DFT results

r2SCAN gives MgHf4MoN6 (C2/m, #12) (remark: the magnetic order is undecided) a maximum on-site magnetic moment of 0.13 μ_B, a saturation magnetisation μ_0M_s of 0.01 T, a magnitude of the spin polarisation P at the Fermi energy of 50 % and a FM stabilisation energy against the most favourable competing order of -0.3 meV per magnetic atom.
r²SCAN+rVV10 gives Cd31CmPTe23S8 (Cm, #8) (remark: the magnetic order is undecided) a maximum on-site magnetic moment of 6.67 μ_B, a saturation magnetisation μ_0M_s of 0.04 T and a FM stabilisation energy against the most favourable competing order of 0.0 meV per magnetic atom.
r2SCAN predicts that Sc3ZrN (Pm-3m, #221) has a maximum on-site magnetic moment of 1.26 μ_B, a saturation magnetisation μ_0M_s of 0.00 T, a magnitude of the spin polarisation P at the Fermi energy of 0.00 % and a FM stabilisation energy against the most favourable competing order of -16 meV per magnetic atom.
HSE06 gives La17GdCu6O36 (C2/m, #12) (remark: the magnetic order is undecided) a maximum on-site magnetic moment of 6.90 μ_B and a saturation magnetisation μ_0M_s of 0.09 T.
r2SCAN gives Y3Nb2Si3 (P63/mcm) (remark: the magnetic order is undecided) a maximum on-site magnetic moment of 0.03 μ_B, a saturation magnetisation μ_0M_s of 0.02 T and a magnitude of the spin polarisation P at the Fermi energy of 15 %.
r²SCAN+U predicts that In2V2O7 (Fd-3m, #227) has a maximum on-site magnetic moment of 0.82 μ_B, a saturation magnetisation μ_0M_s of 0.20 T and a FM stabilisation energy against the most favourable competing order of 2.9 meV per magnetic atom.
r²SCAN+U gives HfV2O4(OH)2 (Pnma) a maximum on-site magnetic moment of 1.52 μ_B, a saturation magnetisation μ_0M_s of 0.42 T and a FM stabilisation energy against the most favourable competing order of 1.3 meV per magnetic atom.
r2SCAN predicts that LiCo3GeO8 (R-3m, #166) (remark: the magnetic order is undecided) has a maximum on-site magnetic moment of 0.53 μ_B, a saturation magnetisation μ_0M_s of 0.18 T, a magnitude of the spin polarisation P at the Fermi energy of 100 % and a FM stabilisation energy against the most favourable competing order of 0.0 meV per magnetic atom.